{"compound": "Ca2MgO3", "space_group": "Immm", "system": "(001) surface, 9.8 Å film", "method": "GW (G₀W₀@PBEsol)", "remark": "doubtful", "calculated lowest direct band-gap energy E_dir [eV]": 3.758}
{"compound": "orthorhombic magnesium cadmium zinc telluride (MgCdZnTe₃)", "space_group": "Imm2, no. 44", "method": "r2SCAN", "calculated lowest direct band-gap energy E_dir [eV]": 1.785}
{"compound": "PbFCl-type PbFI", "system": "2D sheet, layer count 1", "method": "HSEsol", "calculated lowest direct band-gap energy E_dir [eV]": 3.511}
{"compound": "monoclinic tin germanide (Sn₃Ge₄)", "space_group": "C2/m, no. 12", "system": "(100) facet, film thickness: 14.1 Å, termination: H", "method": "HSE06", "calculated lowest direct band-gap energy E_dir [eV]": 0.487}